First-principles data

r²SCAN predicts that TaPtB (Cmcm) has a formation energy of -0.79 eV atom⁻¹.